3C-SiC (space group F-43m), Sn on C's site, neutral
functional: HSE06 (partly with r2SCAN force constants) + T-matrix
remark: not checked against measurements
lowest-lying phonon scattering resonance frequency, phase-shift derived, sharp or broad: 4.0 THz

α-Al2O3, point defect Zn_{i}, charge +2
functional: r2SCAN + T-matrix
remark: not checked against measurements; the defect's scattering is probably a little low; a charged defect's resonance can depend on the cell's size
lowest-lying phonon scattering resonance frequency, phase-shift derived, sharp or broad: 4.4 THz

cubic In2O3, point defect Be_{In}, C2-symmetric In site, charge +3, Be relaxed off the site
functional: PBEsol (partly with r2SCAN force constants) + T-matrix
remark: not checked against measurements; the defect's scattering is probably a little low; a charged defect's resonance can depend on the cell's size
lowest-lying phonon scattering resonance frequency, phase-shift derived, sharp or broad: 2.2 THz

wurtzite BeO, point defect N_{i}, charge -1
functional: PBEsol (partly with r2SCAN force constants) + T-matrix
remark: not checked against measurements; the defect's scattering is probably a little low; a charged defect's resonance can depend on the cell's size
lowest-lying phonon scattering resonance frequency, phase-shift derived, sharp or broad: 5.8 THz

ZnInGaO4 (space group R3m), point defect P_{Zn}, ordered model, charge +3
functional: r2SCAN + T-matrix
remark: not checked against measurements; the defect's scattering is probably a little low; a charged defect's resonance can depend on the cell's size; the real, disordered material conducts heat much less well
lowest-lying phonon scattering resonance frequency, phase-shift derived, sharp or broad: 2.4 THz

ZnTe, point defect N_{Te}, charge -1
functional: HSE06 (partly with r2SCAN force constants) + T-matrix
remark: not checked against measurements; the defect's scattering is probably a little low; a charged defect's resonance can depend on the cell's size
lowest-lying phonon scattering resonance frequency, phase-shift derived, sharp or broad: 2.4 THz

C (space group Fd-3m), interstitial Mg, neutral
functional: r2SCAN + T-matrix
remark: not checked against measurements
lowest-lying phonon scattering resonance frequency, phase-shift derived, sharp or broad: 8.2 THz

Ge, point defect Pt_{Ge}, neutral
functional: HSE06 (partly with r2SCAN force constants) + T-matrix
remark: not checked against measurements; rough, as its electronic state depends on the k-points; rough, as an atom is too loosely held to be harmonic; the force constants are rough
lowest-lying phonon scattering resonance frequency, phase-shift derived, sharp or broad: 0.33 THz

rutile GeO2, point defect Cl_{O}, charge +1
functional: HSE06 (partly with r2SCAN force constants) + T-matrix
remark: not checked against measurements; the defect's scattering is probably a little low; a charged defect's resonance can depend on the cell's size; rough, as an atom is too loosely held to be harmonic
lowest-lying phonon scattering resonance frequency, phase-shift derived, sharp or broad: 2.1 THz

beta-Ga2O3 (space group C2/m), point defect Pb_{Ga}, octahedral Ga site, charge +1
functional: r2SCAN + T-matrix
remark: not checked against measurements; the defect's scattering is probably a little low; a charged defect's resonance can depend on the cell's size
lowest-lying phonon scattering resonance frequency, phase-shift derived, sharp or broad: 2.3 THz

zinc-blende GeSi (space group F-43m), N on Ge's site, ordered model, charge -1, N relaxed off the site
functional: r2SCAN + T-matrix
remark: not checked against measurements; the real, disordered material conducts heat much less well; its structure depends on the supercell's size
lowest-lying phonon scattering resonance frequency, phase-shift derived, sharp or broad: 2.0 THz

BN (space group F-43m), interstitial Ni, charge +2, 2 unpaired electrons
functional: HSE06 (partly with r2SCAN force constants) + T-matrix
remark: not checked against measurements; the defect's scattering is probably a little low; a charged defect's resonance can depend on the cell's size; leaves out scattering by the defect's spin or reorientation
lowest-lying phonon scattering resonance frequency, phase-shift derived, sharp or broad: 7.1 THz

wurtzite GaN (space group P63mc), interstitial Fe, charge +1, 3 unpaired electrons
functional: PBEsol (partly with r2SCAN force constants) + T-matrix
remark: not checked against measurements; the defect's scattering is probably a little low; a charged defect's resonance can depend on the cell's size; leaves out scattering by the defect's spin or reorientation
lowest-lying phonon scattering resonance frequency, phase-shift derived, sharp or broad: 2.9 THz

cubic BAs, point defect C_{i}, charge +1, 1 unpaired electron
functional: PBEsol (partly with r2SCAN force constants) + T-matrix
remark: not checked against measurements; leaves out scattering by the defect's spin or reorientation; from a small supercell, whose images affect the defect strongly
lowest-lying phonon scattering resonance frequency, phase-shift derived, sharp or broad: 3.5 THz

MgO (space group Fm-3m), Sn on Mg's site, neutral
functional: HSE06 (partly with r2SCAN force constants) + T-matrix
remark: not checked against measurements
lowest-lying phonon scattering resonance frequency, phase-shift derived, sharp or broad: 3.8 THz

GaAs, point defect Pt_{Ga}, charge -1
functional: HSE06 (partly with r2SCAN force constants) + T-matrix
remark: not checked against measurements; the defect's scattering is probably a little low; a charged defect's resonance can depend on the cell's size; rough, as its electronic state depends on the k-points; the force constants are rough
lowest-lying phonon scattering resonance frequency, phase-shift derived, sharp or broad: 1.2 THz